First-principles data

Task: estimate the DFT-PBEsol result for the band of the antisymmetric Al-C stretch of CH3 bonded to Al (one mode per cell) at the reacting site after the step Si-H* + AlMe3 → Si-AlMe2* + CH4 on 2×1-reconstructed (100) face of silicon with one hydrogen atom chemisorbed on every dimer atom (supercell cross-section 1.2 nm²) (remark: the product may have lower forms).
Answer: wave number (harmonic) 683 cm-1

Task: estimate the HSE06 at r2SCAN's lattice result for a substitutional nitrogen impurity at the oxygen site complexed with an aluminum vacancy (NO–VAl) in theta-Al2O3 (charge +4, at a 3-fold site of O, Cs symmetry, local vibrational mode: the 3rd highest of 3, mostly of atoms other than the defect's N) (remark: its lab check passed, but had no case like this; the structure may be metastable in r2SCAN).
Answer: harmonic frequency calculated in the 100-atom host supercell with one k-point 1170 cm-1